DFT results

compound & space group & system & method & remark & result \\
\hline
Bi4 Ge3 O12 & I-43d, cubic & neutral oxygen monovacancy, O-rich conditions & r2SCAN meta-GGA & - & formation energy before geometry optimization 4.20 eV; total magnetic moment change ΔM 0.0 μB \\
chalcopyrite AgInSe2 & - & neutral indium monovacancy, In-rich conditions & r2SCAN+rVV10 & - & formation energy before geometry optimization 4.60 eV \\
cementite-type Co3C & - & neutral cobalt monovacancy, lattice site 8d, (x, y, z) = (0.18, 0.07, 0.67), μ_Co at the Co-rich limit & r2SCAN meta-GGA & - & formation energy before geometry optimization 1.24 eV; total magnetic moment change ΔM -1.5 μB \\
BaTa2O6 & Pbam & neutral Ba vacancy, Ba-rich & r2SCAN meta-GGA & - & formation energy before geometry optimization 11.34 eV \\
TiCoAs & Pnma & neutral Co vacancy, Co-rich & r2SCAN meta-GGA & - & formation energy before geometry optimization 0.75 eV; total magnetic moment change ΔM 0.0 μB \\
Bi2 O2 Sr2 Te3 & C2/m, monoclinic & neutral oxygen monovacancy, O-rich conditions & r2SCAN+rVV10 & - & formation energy before geometry optimization 4.27 eV; total magnetic moment change ΔM 0.0 μB \\
Cu3 Si1 & Pm-3m, cubic & neutral silicon monovacancy, Si-rich conditions & r2SCAN meta-GGA & - & formation energy before geometry optimization 0.88 eV; total magnetic moment change ΔM 0.0 μB \\
Pt3 Sc2 Si2 & Pbam, orthorhombic & neutral scandium monovacancy, Sc-rich conditions & r2SCAN meta-GGA & - & formation energy before geometry optimization 4.41 eV; total magnetic moment change ΔM 0.0 μB \\
Ba1 F1 Ga1 O4 Sr2 & I4/mcm, tetragonal & neutral gallium monovacancy, Ga-rich conditions & r2SCAN meta-GGA & - & formation energy before geometry optimization 9.33 eV; total magnetic moment change ΔM 1 μB \\
Cu1 Ho1 Sb2 & P4/nmm, tetragonal & neutral copper monovacancy, Cu-rich conditions & r2SCAN meta-GGA & - & formation energy before geometry optimization 0.28 eV; change in total magnetization ΔM (4f moments not counted) 0.0 μB \\
3R-CuScO2 & - & neutral copper monovacancy, Cu-rich conditions & r2SCAN meta-GGA & - & formation energy before geometry optimization 1.76 eV; total magnetic moment change ΔM 1 μB \\
beta-BaP2O6 & - & neutral phosphorus monovacancy, Wyckoff 4a, (x, y, z) = (0.04, 0.32, 0.65), P-rich chemical potentials & r2SCAN meta-GGA & - & formation energy before geometry optimization 15.30 eV; total magnetic moment change ΔM 1 μB \\
Nb5 Se4 & I4/m, tetragonal & neutral selenium monovacancy, Se-rich conditions & r2SCAN meta-GGA & - & formation energy before geometry optimization 3.65 eV; total magnetic moment change ΔM 0.0 μB \\
ordered Ba0.5Sr0.5Zn2 & Immm, orthorhombic & neutral barium monovacancy, Ba-rich conditions & r2SCAN meta-GGA & - & formation energy before geometry optimization 2.60 eV \\
Ca2 Cu1 Fe1 O3 Se1 & P4/nmm, tetragonal & neutral copper monovacancy, Cu-rich conditions & r2SCAN meta-GGA & Another defect let the crystal relax to a form that is 2 meV per atom lower, so the crystal is unstable at 0 K, and these numbers are for the undistorted form & formation energy before geometry optimization 0.09 eV \\
Ca2Rh5B4 & Fmmm & neutral Ca vacancy, Ca-rich & r2SCAN meta-GGA & - & formation energy before geometry optimization 3.93 eV; total magnetic moment change ΔM 0.0 μB \\
AgZnF3 & R-3 & neutral F vacancy, F-rich & r2SCAN meta-GGA & - & formation energy before geometry optimization 4.88 eV \\
Ir1 Mg3 O6 & R-3, rhombohedral & neutral oxygen monovacancy, at (0.02, 0.2, 0.4), Wyckoff 18f, μ_O at the O-rich limit & r2SCAN meta-GGA & - & formation energy before geometry optimization 3.99 eV; total magnetic moment change ΔM 0.0 μB \\
Fe4GaAl3 & Pmmm & neutral Al vacancy, site 2s at 0.5 0 0.25, Al-rich & r2SCAN meta-GGA & - & formation energy before geometry optimization 2.25 eV; total magnetic moment change ΔM 0.0 μB \\
SrPdIn & Pnma & neutral Sr vacancy, Sr-rich & r2SCAN meta-GGA & - & formation energy before geometry optimization 2.79 eV; total magnetic moment change ΔM 0.0 μB \\
GdGaO3 & Pnma & neutral O vacancy, site 4c at 0.47 0.25 0.6, O-rich & r2SCAN meta-GGA & - & formation energy before geometry optimization 5.92 eV; total magnetic moment change ΔM 0.0 μB \\
Ca3 O12 Sc2 Si3 & Ia-3d, cubic & neutral calcium monovacancy, Ca-rich conditions & r2SCAN meta-GGA & - & formation energy before geometry optimization 11.32 eV; total magnetic moment change ΔM 2 μB \\
alpha-YSF & P4/nmm, tetragonal & neutral yttrium monovacancy, Y-rich conditions & r2SCAN meta-GGA & - & formation energy before geometry optimization 11.34 eV; total magnetic moment change ΔM 1 μB \\
ordered AlSb0.75As0.25 & P-43m, cubic & neutral arsenic monovacancy, As-rich conditions & r2SCAN+rVV10 & - & formation energy before geometry optimization 4.84 eV; total magnetic moment change ΔM 1 μB \\
Ca1 O8 Zn7 & P3m1, trigonal & neutral calcium monovacancy, Ca-rich conditions & r2SCAN meta-GGA & - & formation energy before geometry optimization 9.26 eV; total magnetic moment change ΔM 1.9 μB \\
Bi2 O21 S6 & P-1, triclinic & neutral oxygen monovacancy, 2i site at (0.23, 0.7, 0.03), O-rich conditions & r2SCAN meta-GGA & - & formation energy before geometry optimization 2.13 eV; total magnetic moment change ΔM 0.0 μB \\
Ge3 Mn5 & P63/mcm, hexagonal & neutral manganese monovacancy, Wyckoff 4d, x = 1/3, y = 2/3, z = 0, manganese-rich growth & r2SCAN meta-GGA & - & formation energy before geometry optimization 0.89 eV; total magnetic moment change ΔM -1.7 μB \\
3R-WS2 & R3m, rhombohedral & neutral tungsten monovacancy, W-rich conditions & r2SCAN+rVV10 & - & formation energy before geometry optimization 7.09 eV; total magnetic moment change ΔM 0.0 μB \\
chalcopyrite CuGaTe2 & I-42d & neutral Cu vacancy, Cu-rich & r2SCAN+rVV10 & - & formation energy before geometry optimization 0.31 eV \\
Al1 Fe6 Si1 & P4/mmm, tetragonal & neutral aluminum monovacancy, Al-rich conditions & r2SCAN meta-GGA & - & formation energy before geometry optimization 2.93 eV; total magnetic moment change ΔM 0.7 μB \\
Ni21Ge2B6 & Fm-3m & neutral Ge vacancy, Ge-rich & r2SCAN meta-GGA & - & formation energy before geometry optimization 2.36 eV; total magnetic moment change ΔM 1.1 μB \\
3R-MoSeS & - & neutral sulfur monovacancy, S-rich conditions & r2SCAN+rVV10 & - & formation energy before geometry optimization 3.44 eV; total magnetic moment change ΔM 0.0 μB \\